Simulation summary

With r²SCAN, we obtain for Al<sub>2</sub>Sc<sub>13</sub> (P-1, no. 2) a plasma frequency of 0.97 eV, a rms Fermi velocity of 0.96 ×10⁵ m/s, a resistivity times mean free path of 55.0 ×10⁻¹⁶ Ω m², a lowest plasma frequency of 0.85 eV, a highest plasma frequency of 1.13 eV and a resistivity times mean free path along best axis of 44.1 ×10⁻¹⁶ Ω m².
With r2SCAN+U, we obtain for Cr<sub>2</sub>CdYO<sub>8</sub> (I-4m2, no. 119) a plasma frequency of 0.36 eV, a rms Fermi velocity of 1.05 ×10⁵ m/s, a resistivity times mean free path of 442 ×10⁻¹⁶ Ω m², a lowest plasma frequency of 0.33 eV, a highest plasma frequency of 0.41 eV and a resistivity times mean free path along best axis of 335 ×10⁻¹⁶ Ω m².